Computed values

* diffusion of the interstitial N along the Σ5 (210)[001] symmetric tilt grain boundary in CsCl-type RuAl: PBEsol (remark: not checked against measurements) segregation energy from the same defect in bulk RuAl (negative if bound) -0.16 eV